Calculated properties

PbMg3S4 (lead magnesium sulfide) in No. 160, P = 3 GPa | GGA-PBE | mean atomic volume: 24.4 Å^3/atom
zirconium(III) nitride in No. 194 | MACE-MPA-0 (machine-learned potential) | elastic tensor component C44: 107.5 GPa | Hill-averaged Poisson ratio: 0.248 | longitudinal sound velocity vl (polycrystalline): 7.583 km s⁻¹ | transverse wave speed cT in a polycrystalline solid: 4.388 km s⁻¹ | Debye characteristic temperature from elastic data: 628.5 K [measured: ZrN (Fm-3m): Poisson's ratio 0.25, Debye temperature 515 K (calorimetric)]
In2GaAs3 (indium gallium arsenide) in No. 20 | LDA (remark: doubtful: it includes the strain energy of another functional's geometry) | heat of formation: -0.21 eV atom⁻¹
CrFeSTe in P3m1 | SevenNet-l3i5 (machine-learned potential) (remark: doubtful: it relaxed to a cell whose proportions differ from the given one's by over 8%) | mean atomic volume: 15.8 Å^3/atom
GeSi15 in Amm2 | PET-OMAD-S (machine-learned potential) | mean atomic volume: 20.2 Å^3/atom
NbWMo2 intermetallic in No. 6, biaxial ε∥ = +2%, (001) plane | PET-OMAD-S (machine-learned potential) | strain energy Es: 12.92 meV/atom | average in-plane normal stress (+ tensile, − compressive): 6.498 GPa
HfMoN2 (hafnium molybdenum nitride) in No. 164, biaxial ε∥ = +2%, (11-20) plane | GGA-PBE | unit-cell parameter a: 2.997 Å | cell length c: 5.911 Å | mass per unit volume: 11.11 g/cm^3 | ⟨dNN⟩: 2.250 Å | minimum distance from Hf to its nearest neighbors: 2.286 Å | largest Hf–ligand distance in the first coordination shell: 2.294 Å
wurtzite AlAs in P63mc | HSE06@PBE | calculated VBM–CBM gap: 2.37 eV [measured: AlAs (F-43m): band gap 2.16 eV (approximate)]